Computed values

The Ga–H complex (Ga_{Si}–H_{i}) in 4H-silicon carbide (Si(k) site, total magnetization 1 μ_B (q = -1) and 0 μ_B (q = -2)) was studied in DFT (r2SCAN) (remark: one charge is never the lowest (negative U); the pair isn't bound at some charges; such energies were too low in their lab check), where its E_em for electron capture at q = -1 (vertical, if radiative) equals 0.69 eV, its E_opt (vertical), electron photoionization to the conduction band from charge -2 equals 1.94 eV, its vertical emission energy for radiative hole capture at charge state -2 equals 0.66 eV and its vertical photoionisation energy for hole release from charge state -1 equals 1.92 eV. Within rev-vdW-DF2, CH3 on Si-terminated NiSi2(111) with 15.6 Ni atoms per nm² preadsorbed (in-plane cell area 1.15 nm²) (remark: this method missed its lab check on clean surfaces) is found to have an adsorption energy E_ads (negative = bound) of -1.81 eV and a weakening of adsorption relative to the clean surface (positive if weaker) of 0.89 eV. Within harmonic transition-state theory on r²SCAN+rVV10//rev-vdW-DF2, dissociation of adsorbed SiH2I2 into SiH2I* and I* on Si-terminated NbSi2(10-12) bearing 3.9 N(CH3)2 per nm² (in-plane cell area 1.53 nm²) (remark: the same calculation in rev-vdW-DF2 missed its lab check on clean surfaces' barriers; an adsorbed state may be short-lived; it may split as it lands; the layer rearranges into a higher form than its reference, and a lower one may exist; only an estimate, as no saddle converged) is found to have a lg(k_fwd/s⁻¹) at 200 °C of 5.0, a lg(k_fwd/s⁻¹) at 300 °C of 6.3 and a lg(k_fwd/s⁻¹) at 400 °C of 7.2. Within HSE06 ΔSCF on r²SCAN+rVV10 geometries, a C atom (in a molecule with no bond to the surface; bonded to 3 H and N; one of 6 alike) of intact adsorbed SiH(NMe2)3 on β-Si3N4 (0001) with surface densities of 6.0 nm⁻² for NH2 and 6.0 nm⁻² for NH (adsorbed at an areal density of 0.67/nm²) (remark: its lab check passed, but had no case like this) is found to have a C 1s binding energy (referenced to the vacuum level of the adsorbate-free surface, calibrated to one measured line) of 290.14 eV. The band of the O-H stretch of weakly hydrogen-bonded OH bonded to Si (the higher in wavenumber of 2 such; 2 modes per cell) at the reacting site before the step O-H* + Hf(MeCp)2Me(OMe) → O-Hf(MeCp)Me(OMe)* + MeCpH on low-cristobalite SiO2(101) (single-silanol coverage: 4.9 nm⁻²) (in-plane cell area of 1.6 nm²) was studied in r²SCAN+rVV10 (remark: not checked against measurements), where its infrared intensity per cell for polarization perpendicular to the surface equals 8.9 km/mol. Within PBEsol on rescaled r²SCAN geometries, Cl diffusing interstitially in palladium silicide (P-62m) (via a kick-out step in which Cl replaces a lattice Pd atom) (remark: not checked against measurements; the whole cell distorts at a saddle, so it may depend much on the cell's size; the small cell strains the saddle, raising its energy; the barrier within one plane is at rougher settings; one hop wasn't confirmed by a DFT saddle, so a barrier may be higher; a lower path may have been missed) is found to have a migration energy E_m within the (001) plane excluding ZPE of 2.28 eV and an E_m in the (001) plane (incl. r2SCAN ZPE) of 2.28 eV. Within r²SCAN+rVV10, a free-standing HfO2 slab (parent phase: polar orthorhombic Pca21, orientation: (100), cation layers: 6) (polar axis c, 1×2 cell, bare, doped with 1 Y for Hf and 1 interstitial H per 51 Å² cell, dopants in the middle layers) (remark: not checked against measurements; the doped film is only metastable; the k-mesh can miss a band edge) is found to have an ionisation potential referenced to the higher of the two faces' vacuum levels of 7.67 eV, an IP (surface with the lower vacuum level) of 7.43 eV, an electron affinity E_ea of the termination with the higher vacuum energy of 3.50 eV, a lower-vacuum-level-side electron affinity of 3.25 eV and a theoretical bandgap (counting any surface states) of 4.17 eV. The removal of one surface atom as Ir(g) on bare Ir(100) following sulfur adsorption, 6.8 × 10¹⁴ cm⁻² S added (surface area of 1.18 nm² per cell) was studied in rev-vdW-DF2//r²SCAN+rVV10 (remark: not checked against measurements; an upper bound), where its ΔE_rem (minimum over sites found, any ligands supplied by the surface) equals 8.39 eV.